Computed values

Compound & Symmetry & Method & Computed excess of the least direct gap over the band gap in GLLB-SC [eV] \\
\hline
YLiCl4 & I41/a & GLLB-SC & 0.05 \\